[r2SCAN+U] trigonal Ga₂Mo₄O₉ in P3̄c1: formation enthalpy = -1.99 eV/atom
[r2SCAN+U] tetragonal Mg₃VO₄ in P4/mmm: formation enthalpy = -2.81 eV/atom
[r2SCAN+rVV10] triclinic RhSbTeO₆ in P1̄: formation enthalpy = -1.25 eV/atom
[r2SCAN] monoclinic GaHfN in Pm: formation enthalpy = -1.22 eV/atom
[r2SCAN] Mg6Ga2O9 in R-3m: formation enthalpy = -2.68 eV/atom
[r2SCAN] Ba3YWAs5 in P-1: formation enthalpy = -1.08 eV/atom
[r2SCAN+rVV10] trigonal CrZr₂AsSe₄ in P3m1: formation enthalpy = -1.21 eV/atom
[r2SCAN] orthorhombic Zr₆SnSi₂ in Pnnm: formation enthalpy = -0.56 eV/atom
[r2SCAN+rVV10] Cs7Pb7O9(BO3) in R3: formation enthalpy = -1.52 eV/atom
[r2SCAN] monoclinic FeCo₈Ir₃B₄ in Pm: formation enthalpy = -0.14 eV/atom
[r2SCAN] Cr4NiGa3 in P-4m2: formation enthalpy = -0.08 eV/atom
[PBEsol] orthorhombic YTiGe in Pnma: formation enthalpy = -0.69 eV/atom
[r2SCAN] CoTi2WN5 in P1: formation enthalpy = -0.95 eV/atom
[r2SCAN] tetragonal BaCo₂NbN₃ in I4/mmm: formation enthalpy = -0.65 eV/atom
[r2SCAN+U] tetragonal Pb₂MnO₄ in P4̄2₁c: formation enthalpy = -1.59 eV/atom
[r2SCAN] tetragonal Ti₅Co₅Sn₂C₃ in I4/mmm: formation enthalpy = -0.56 eV/atom